First-principles data

rev-vdW-DF2 predicts that a substitutional Rh atom in the topmost atomic layer of the stepped Ru(10-15) surface (remark: this method missed its lab check on pure metals) has an E_sub (Rh replacing Ru, solid Rh and Ru as references) of -0.44 eV and a segregation energy E_seg with respect to the same type of site at a depth of 3.9 Å (negative if this site is favoured) of -0.43 eV.
RPBE on rescaled rev-vdW-DF2 geometries gives Ru substituted for one Si atom 0.3 Å below the Si-terminated C49-TiSi2(021) surface (axes a < c < b) (remark: the same calculation in rev-vdW-DF2 missed its lab check on pure metals; the real surface would probably be partly covered by its own adatoms) an E_sub (Ru replacing Si, solid Ru and Si as references) of 0.55 eV and a segregation energy E_seg with respect to the same type of site at a depth of 5.1 Å (negative if this site is favoured) of -0.15 eV.
rev-vdW-DF2 predicts that one Sc atom in Pd(111) (substitutional site, top surface layer) (remark: this method missed its lab check on pure metals) has an E_sub (Sc replacing Pd, solid Sc and Pd as references) of -3.56 eV and a segregation energy E_seg with respect to the same type of site at a depth of 4.5 Å (negative if this site is favoured) of 0.25 eV.
PBEsol on r2SCAN geometries predicts that substitutional K on the Cu site in amorphous Cu50Zr50 (mean over sites) (remark: not checked against measurements; a learned potential made the glass) has a substitutional formation energy referenced to bulk K and bulk Cu of 4.19 eV.